DFT results

According to r2SCAN ΔSCF, a Zn atom (with a share of the trapped electrons; neighbours O at 1.93, 1.97 and 2.16 Å; nearest metal Zn at 2.38 Å; 1.95 Å from the defect) at an O vacancy (charge 0; the missing O was bonded to 5 Zn; nearest metals Zn at 1.9 Å, Zn at 2.0 Å, Zn at 2.1 Å, Zn at 2.4 Å and Zn at 2.6 Å) in amorphous Ga-Zn oxide (Ga:Zn = 1:5) (remark: not checked against measurements; a learned potential made the glass) has a core-level Zn 2p binding-energy shift (relative to its element's mean in the defect-free film) of 0.00 eV.

According to PBEsol ΔSCF on HSE06 geometries, a Zn atom (bonded to 3 O at 1.97 to 2.11 Å and 1 N at 2.05 Å; bonded to the added N; 0.4 Å into the amorphous InGaZn4O7 from the interface) at an O vacancy with 2 N in place of 2 O beside it (charge +3; spin moment 1 μB; 0.8 Å into the amorphous Al2O3 from the interface) in a stack of amorphous Al2O3 on amorphous InGaZn4O7 (remark: atoms' shifts narrowly missed their lab check; one small model of the interface; the mean of any spin-split line; includes a wider rearrangement of the stack; atoms move off their sites) has a core-level Zn 2p binding-energy shift (relative to the same atom without the defect) of 0.74 eV.

At the LAK ΔSCF on r2SCAN geometries level, a Zn atom (neighbours O at 1.94, 1.99 and 2.01 Å; H at 1.68 Å; nearest metal Zn at 2.94 Å; 1.68 Å from the defect) at an O vacancy holding two H (charge +2; as one H on metal and a hydroxyl; the missing O was bonded to 2 In and 2 Zn; nearest metals Zn at 1.9 Å, In at 2.4 Å, Zn at 2.7 Å, In at 2.7 Å and Zn at 3.1 Å) in amorphous InZnO_x (In/Zn = 1/2) (remark: not checked against measurements; a learned potential made the glass; without the cell's charged background, about 0.2 eV higher per unit of positive charge) shows a core-level Zn 2p binding-energy shift (relative to its element's mean in the defect-free film) of 0.41 eV.

According to r2SCAN ΔSCF, a Zn atom (with a share of the trapped electrons; neighbours O at 1.97, 1.98 and 2.19 Å; nearest metal In at 2.62 Å; 2.77 Å from the defect) at interstitial H (charge -1; as a hydroxyl; nearest metals Zn at 2.4 Å, Ga at 2.4 Å, In at 2.7 Å, Zn at 2.8 Å and Zn at 2.8 Å) in non-crystalline In–Ga–Zn oxide with [In]:[Ga]:[Zn] = 1:3:2 (remark: not checked against measurements; a learned potential made the glass; metals trap two of the electrons, and in HSE06 such forms are almost never as stable as charge +1; without the cell's charged background, about 0.2 eV higher per unit of positive charge) has a core-level Zn 2p binding-energy shift (relative to its element's mean in the defect-free film) of -0.05 eV.

According to HSE06 ΔSCF on r2SCAN geometries, the Cl–H complex (Cl_S–H_i) in sphalerite (ZnS) (charge 0, atom: Zn with 1 H at 1.70 Å, 3 S at 2.33 to 2.48 Å and 1 Cl at 2.79 Å, 1.7 Å from the defect) (remark: such values missed their lab check, which had only other elements) has a core-level Zn 2p binding-energy shift (relative to the perfect crystal) of -0.11 eV.

At the r2SCAN ΔSCF on HSE06 geometries level, a Zn atom (bonded to 4 O at 1.94 to 2.04 Å; 3.0 Å from the defect's centre; 6.7 Å into the amorphous InGaZnO4 from the other interface) at an O vacancy with added 2 H (charge +4; 6.3 Å into the amorphous InGaZnO4 from the interface) in a stack of amorphous Al2O3 on amorphous InGaZnO4 (remark: atoms' shifts narrowly missed their lab check; one small model of the interface; includes a wider rearrangement of the stack; an unsure alignment; the passivant doesn't stay bonded at the defect) shows a core-level Zn 2p binding-energy shift (relative to the same atom without the defect) of 0.80 eV.

According to HSE06 ΔSCF on r2SCAN geometries, a Zn atom (neighbours O at 1.94, 2.00, 2.09 and 2.20 Å; H at 1.81 Å; nearest metal Zn at 2.82 Å; 1.81 Å from the defect) at interstitial H (charge -1; as H on metal; nearest metals Zn at 1.8 Å, Ga at 1.8 Å, Zn at 2.2 Å, Zn at 2.5 Å and Zn at 2.7 Å) in amorphous In-Ga-Zn oxide (In:Ga:Zn = 1:1:4) (remark: not checked against measurements; a learned potential made the glass; usually not the lowest form at this charge; without the cell's charged background, about 0.2 eV higher per unit of positive charge) has a core-level Zn 2p binding-energy shift (relative to its element's mean in the defect-free film) of 0.07 eV.

According to HSE06 ΔSCF on r2SCAN geometries, a Zn atom (neighbours O at 1.87, 1.93 and 2.15 Å; H at 1.54 Å; nearest metal Zn at 2.83 Å; 1.54 Å from the defect) at an O vacancy with one H 3.6 Å away (charge -1; as H on metal; the missing O was bonded to 1 In and 3 Zn; the metals nearest to the vacant site are In at 2.0 Å, Zn at 2.1 Å, In at 2.4 Å, In at 2.6 Å and Zn at 3.1 Å) in amorphous InZnO_x (In/Zn = 1/1) (remark: not checked against measurements; a learned potential made the glass; it may ionize in a larger cell; metals trap two of the electrons, and in HSE06 such forms are almost never as stable as charge +1; without the cell's charged background, about 0.2 eV higher per unit of positive charge) has a core-level Zn 2p binding-energy shift (relative to its element's mean in the defect-free film) of 0.12 eV.

At the PBEsol ΔSCF on HSE06 geometries level, a Zn atom (bonded to 3 O at 1.82 to 1.93 Å; 3.4 Å from the defect's centre; 1.6 Å into the amorphous In3GaZn2O8 from the interface) at an O vacancy with 2 Al in place of 2 Hf beside it (charge 0; 1.1 Å into the amorphous HfO2 from the interface) in a stack of a-HfO2/a-In3GaZn2O8 stack (remark: atoms' shifts narrowly missed their lab check; one small model of the interface; includes a wider rearrangement of the stack; atoms move off their sites) shows a core-level Zn 2p binding-energy shift (relative to the same atom without the defect) of 0.90 eV, an initial-state part of the Zn 2p shift (relative to the same atom without the defect) of 0.94 eV and a final-state (screening) part of the Zn 2p shift (relative to the same atom without the defect) of -0.04 eV.

According to r2SCAN ΔSCF on HSE06 geometries, a Zn atom (bonded to 4 O at 1.89 to 2.10 Å; 1.3 Å from the defect's centre; 2.1 Å into the amorphous InGa3Zn2O8 from the interface) at a Ga vacancy with added H (charge -2; 1.6 Å into the amorphous InGa3Zn2O8 from the interface) in a stack of a-Al2O3/a-InGa3Zn2O8 stack (remark: atoms' shifts narrowly missed their lab check; one small model of the interface; includes a wider rearrangement of the stack; atoms move off their sites) has a core-level Zn 2p binding-energy shift (relative to the same atom without the defect) of -1.38 eV.

At the LAK ΔSCF on r2SCAN geometries level, a Zn atom (neighbours O at 1.94, 2.00 and 2.04 Å; H at 1.58 Å; nearest metal Zn at 2.95 Å; 1.58 Å from the defect) at interstitial H (charge -1; as H on metal; nearest metals Zn at 1.6 Å, In at 1.9 Å, Zn at 2.4 Å, Zn at 3.1 Å and Zn at 3.4 Å) in amorphous InZnO_x (In/Zn = 1/3) (remark: not checked against measurements; a learned potential made the glass; usually not the lowest form at this charge; without the cell's charged background, about 0.2 eV higher per unit of positive charge) shows a core-level Zn 2p binding-energy shift (relative to its element's mean in the defect-free film) of 0.04 eV.

According to r2SCAN ΔSCF, a Zn atom (with a share of the trapped electrons; neighbours O at 1.97, 2.04 and 2.16 Å; nearest metal In at 2.61 Å; 3.68 Å from the defect) at an O vacancy holding one H (charge -1; as H on metal; the missing O was bonded to 2 In and 2 Zn; nearest metals Zn at 1.8 Å, In at 2.3 Å, In at 2.4 Å, Zn at 2.7 Å and Zn at 3.6 Å) in amorphous In-Zn oxide (In:Zn = 1:5) (remark: not checked against measurements; a learned potential made the glass; it may ionize in a larger cell; metals trap two of the electrons, and in HSE06 such forms are almost never as stable as charge +1; without the cell's charged background, about 0.2 eV higher per unit of positive charge) has a core-level Zn 2p binding-energy shift (relative to its element's mean in the defect-free film) of 0.03 eV.